Simulation summary

crystal  space group  system  functional  remark  result
partially Cl-terminated GaN(0001) (three Cl to every four top Ga atoms)  -  surface N atom (bonded to 4 Ga; 2.8 Å below the surface's top heavy atom; one of 12 alike)  HSE06 ΔSCF on r²SCAN+rVV10 geometries  its lab check passed, but had no case like this; the slab has an unscreened polarization field; the slab's own field lowers the top's lines by roughly 0.2 eV against the substrate's  core-level N 1s binding-energy shift (relative to the substrate's own line) -0.07 eV
GaN/Si₃N₄ heterostructure formed on the polar surfaces of GaN  -  N atom (bonded to 1 H at 1.01 Å and 2 Si at 1.71 Å; 5.5 Å into the amorphous Si3N4 from the interface at the Ga face (0001) of GaN) in a stack  r²SCAN ΔSCF on HSE06 geometries  atoms' shifts narrowly missed their lab check; one small model of the interface; includes this model's interface dipole  core-level N 1s binding-energy shift (relative to the mean line inside the GaN) 0.12 eV
clean C54-TiSi₂(001)  -  N atom (bonded to 2 Si and 3 Ti of the surface) of reacted NF3 (split into N (on Si and Ti), F (on Si) and 2 × F (on Ti)), coverage 0.64 × 10¹⁴ cm⁻²  PBEsol ΔSCF on r²SCAN+rVV10 geometries  not checked against measurements; the thin slab distorts; the surface is metastable, as it has a lower form; other products may be lower  core-level N 1s binding-energy shift (relative to N bonded to 3 F in gaseous NF3, after adding the adsorbate-free surface's work function) -12.59 eV
wurtzite AlN  P6₃mc  B_{Al}-Si_{Al} pair, charge +1, atom: N with 1 Si at 1.72 Å and 2 Al at 1.88 to 1.89 Å, 1.7 Å from the defect  PBEsol ΔSCF on r²SCAN geometries  such values missed their lab check  core-level N 1s binding-energy shift (relative to the perfect crystal) 0.12 eV
Rh(111) (clean surface)  -  N atom (bonded to 2 C and Si) of intact adsorbed SiH(NMe2)3, coverage 1.01 × 10¹⁴ cm⁻²  RPBE ΔSCF on r²SCAN+rVV10 geometries  not checked against measurements; partly dissociated, with a bond stretched by over 18%; at best metastable, as a reacted form is lower  core-level N 1s binding-energy shift (relative to N bonded to 2 C and Si in gaseous SiH(NMe2)3, after adding the adsorbate-free surface's work function) -0.84 eV
α-cristobalite SiO₂(101) slab with single (Q3) silanols at a coverage of 4.9 nm⁻²  -  N atom (in C12H34HfN4; bonded to 2 C and Hf; one of 2 alike) of reacted Hf(NEtMe)4 (turned into C12H34HfN4 (with H2 from the slab, on O)), coverage 0.61 × 10¹⁴ cm⁻²  r²SCAN ΔSCF on r²SCAN+rVV10 geometries  not checked against measurements; other products may be lower  core-level N 1s binding-energy shift (relative to N bonded to 2 C and Hf in gaseous Hf(NEtMe)4) 1.04 eV; initial-state part of the N 1s shift (relative to N bonded to 2 C and Hf in gaseous Hf(NEtMe)4) 1.60 eV; final-state (screening) part of the N 1s shift (relative to N bonded to 2 C and Hf in gaseous Hf(NEtMe)4) -0.56 eV
Ru(0001), with a quarter layer of O in hcp hollows (2×2)  -  N atom (bonded to 2 H and N, and to Ru of the surface) of intact adsorbed N2H4, coverage 0.99 per nm²  RPBE ΔSCF on r²SCAN+rVV10 geometries  not checked against measurements  core-level N 1s binding-energy shift (relative to N bonded to 2 H and N in gaseous N2H4, after adding the adsorbate-free surface's work function) -0.46 eV
clean Si(100)-p(2×2) with buckled dimers  -  N atom (bonded to 2 H and C, and to Si of the surface) of intact adsorbed aniline, coverage 0.85 × 10¹⁴ cm⁻²  r²SCAN ΔSCF on r²SCAN+rVV10 geometries  not checked against measurements  core-level N 1s binding-energy shift (relative to N bonded to 2 H and C in gaseous aniline) 1.29 eV; initial-state part of the N 1s shift (relative to N bonded to 2 H and C in gaseous aniline) 3.57 eV; final-state (screening) part of the N 1s shift (relative to N bonded to 2 H and C in gaseous aniline) -2.28 eV